crystal, case, theory, remark, result
step Si₃H₈* + F* -> SiH₃SiH₂SiH₂* + HF* on Si-terminated tetragonal WSi₂(112) at 14.5 F per nm² precoverage, 1.24 nm² cell, harmonic transition-state theory on optB88-vdW//rev-vdW-DF2, the same calculation in rev-vdW-DF2 missed its lab check on clean surfaces' barriers; the surface itself rearranges; the layer rearranges into a lower form than its reference; the layer has a lower arrangement that the search missed; may include a further rebuilding of the surface, base-10 logarithm of the per-site forward rate constant in s⁻¹ at 200 °C and unit coverages -8.1; base-10 logarithm of the per-site forward rate constant in s⁻¹ at 300 °C and unit coverages -4.7; base-10 logarithm of the per-site forward rate constant in s⁻¹ at 400 °C and unit coverages -2.2
bond scission in adsorbed SiBrN(CH₃)₂ yielding SiN(CH₃)₂* + Br* on the Si/Ti-terminated (131) plane of the C54 polymorph of TiSi₂ (Miller indices for a < b < c), -, harmonic transition-state theory on r²SCAN+rVV10//rev-vdW-DF2, the same calculation in rev-vdW-DF2 missed its lab check on barriers; a pose with a barely broken bond is lower; an earlier saddle may be higher, "200 °C forward rate constant, log10(k/s⁻¹) 11.2; 300 °C forward rate constant, log10(k/s⁻¹) 11.8; 400 °C forward rate constant, log10(k/s⁻¹) 12.1"
the reaction SiH3Cl* → SiH3* + Cl* on Co/Si-terminated CoSi(100) precovered with 1.3 iPr-amd per nm², "1.56 nm² cell, iPr-amd: N,N'-diisopropylacetamidinate", harmonic transition-state theory on r²SCAN+rVV10//rev-vdW-DF2, "the same calculation in rev-vdW-DF2 missed its lab check on clean surfaces' barriers; it may split as it lands; the barrier may be too high, as the path starts above the reactants' lowest state; the slab's lower magnetic state isn't used", "200 °C forward rate constant, log10(k/s⁻¹) 6.7; 300 °C forward rate constant, log10(k/s⁻¹) 7.7; 400 °C forward rate constant, log10(k/s⁻¹) 8.5"
the reaction Al(C2H5)3Cl* → Al(C2H5)2Cl* + C2H5* on Al/Ru-terminated RuAl(110), -, harmonic transition-state theory on RPBE//rev-vdW-DF2, a bond is so stretched that an adsorbate may be little more than its pieces, "200 °C forward rate constant, log10(k/s⁻¹) 9.4; 300 °C forward rate constant, log10(k/s⁻¹) 10.0; 400 °C forward rate constant, log10(k/s⁻¹) 10.4"
Ir(CH₂CHCH₂)₃* + O* → Ir(CH₂CHCH₂)₂(CH₂CHCH)* + OH* over Ir(211) at an O precoverage of 7.7 per nm², 1.82 nm² cell, harmonic transition-state theory on RPBE//rev-vdW-DF2, "a lower path, on which other bonds change too, may exist; may be too fast, as any rise to the separated fragments isn't counted", base-10 logarithm of the per-site forward rate constant in s⁻¹ at 200 °C and unit coverages -20.4; base-10 logarithm of the per-site forward rate constant in s⁻¹ at 300 °C and unit coverages -14.9; base-10 logarithm of the per-site forward rate constant in s⁻¹ at 400 °C and unit coverages -11.0
elementary step BH₂N(C(CH₃)(NCH₃))(CH₃)* → BH₂* + Me-amd* on the (0001) surface of ruthenium, "Me-amd: N,N'-dimethylacetamidinate", harmonic transition-state theory on RPBE//rev-vdW-DF2, "a lower, chelated state may have been missed", "200 °C forward rate constant, log10(k/s⁻¹) 6.9; 300 °C forward rate constant, log10(k/s⁻¹) 8.2; 400 °C forward rate constant, log10(k/s⁻¹) 9.1"
elementary step CHCHCHCHCHCO* + * → CHCHCHCHCH* + CO* on Rh(100), -, harmonic transition-state theory on optB88-vdW//rev-vdW-DF2, the same calculation in rev-vdW-DF2 missed its lab check on barriers, "200 °C forward rate constant, log10(k/s⁻¹) 7.0; 300 °C forward rate constant, log10(k/s⁻¹) 8.2; 400 °C forward rate constant, log10(k/s⁻¹) 9.0; 300 °C reverse rate constant per site at unit coverages, log10(k/s⁻¹) 2.5"
CH₃CH(CH₂)CH₃* → CH₃C(CH₂)CH₃* + H* step on a θ-CuAl₂(101) slab with mixed Al/Cu termination, -, harmonic transition-state theory on optB88-vdW//rev-vdW-DF2, the same calculation in rev-vdW-DF2 missed its lab check on barriers, "200 °C forward rate constant, log10(k/s⁻¹) 2.7; 300 °C forward rate constant, log10(k/s⁻¹) 4.4; 400 °C forward rate constant, log10(k/s⁻¹) 5.7; 300 °C reverse rate constant per site at unit coverages, log10(k/s⁻¹) 7.2"
HCHO(ads) → HCO(ads) + H(ads) on Mo(110) at a PF₃ precoverage of 3.6 nm⁻², 1.12 nm² cell, harmonic transition-state theory on r²SCAN+rVV10//rev-vdW-DF2, the same calculation in rev-vdW-DF2 missed its lab check on clean surfaces' barriers, "200 °C forward rate constant, log10(k/s⁻¹) 8.9; 300 °C forward rate constant, log10(k/s⁻¹) 9.6; 400 °C forward rate constant, log10(k/s⁻¹) 10.2; 300 °C reverse rate constant per site at unit coverages, log10(k/s⁻¹) 5.3"
CH₃CCH₃* → CH₃CCH₂* + H* on the Ni/Si-terminated NiSi(010) surface (lattice parameters b < a < c), -, harmonic transition-state theory on r²SCAN+rVV10//rev-vdW-DF2, "the same calculation in rev-vdW-DF2 missed its lab check on barriers; the barrier may be too low, as DFT didn't follow the whole path", "200 °C forward rate constant, log10(k/s⁻¹) 3.9; 300 °C forward rate constant, log10(k/s⁻¹) 5.4; 400 °C forward rate constant, log10(k/s⁻¹) 6.5; 300 °C reverse rate constant per site at unit coverages, log10(k/s⁻¹) 3.8"
reaction Al(C2H5)(Cp)* → Al(Cp)* + C2H5* on Al-terminated NiAl(100), -, harmonic transition-state theory on RPBE//rev-vdW-DF2, "an adsorbate's ring lies on the surface, and has nearly left its metal", "200 °C forward rate constant, log10(k/s⁻¹) 2.2; 300 °C forward rate constant, log10(k/s⁻¹) 3.9; 400 °C forward rate constant, log10(k/s⁻¹) 5.2; 300 °C reverse rate constant per site at unit coverages, log10(k/s⁻¹) 1.9"
Langmuir–Hinshelwood step H₂* + F* → HF* + H* on Hf/N-terminated HfN(100), -, harmonic transition-state theory on r²SCAN+rVV10//rev-vdW-DF2, "the same calculation in rev-vdW-DF2 missed its lab check on barriers; freeing the products takes more than this barrier; only an estimate, as no saddle converged; a reactant or product has no intact minimum", base-10 logarithm of the per-site forward rate constant in s⁻¹ at 200 °C and unit coverages -5.9; base-10 logarithm of the per-site forward rate constant in s⁻¹ at 300 °C and unit coverages -2.9; base-10 logarithm of the per-site forward rate constant in s⁻¹ at 400 °C and unit coverages -0.8
surface reaction Mo(PF₃)₆(ads) → Mo(PF₃)₅(ads) + PF₃(ads) on Mo/N-terminated β-Mo₂N(001), -, harmonic transition-state theory on rev-vdW-DF2, "this method missed its lab check on barriers; a lower path, on which other bonds change too, may exist; only an estimate, as no saddle converged; further bonds break past the saddle", "200 °C forward rate constant, log10(k/s⁻¹) 3.6; 300 °C forward rate constant, log10(k/s⁻¹) 5.1; 400 °C forward rate constant, log10(k/s⁻¹) 6.1; 300 °C reverse rate constant per site at unit coverages, log10(k/s⁻¹) -14.3; base-10 logarithm of the reactive sticking coefficient at 300 °C -7.8"
decomposition step of surface-bound cyclic CCHCH₂CH₂CHCHCH₂CH to cyclic CCH₂CH₂CHCCHCH₂CH plus adsorbed H on Pt(111), -, harmonic transition-state theory on RPBE//rev-vdW-DF2, -, "200 °C forward rate constant, log10(k/s⁻¹) 7.0; 300 °C forward rate constant, log10(k/s⁻¹) 8.0; 400 °C forward rate constant, log10(k/s⁻¹) 8.7; 300 °C reverse rate constant per site at unit coverages, log10(k/s⁻¹) 5.8"